1. Ba2MgPt4In3 [P-4m2]: r2SCAN unscreened plasma energy of free electrons 4.42 eV, least unscreened plasma energy over polarisations 3.49 eV, lowest plasmon 10.36 eV, plasmonic quality −ε1/ε2 at 633 nm 0.70, sunlight absorbed by an opaque piece 37 %, daylight through a 10 nm film 40 %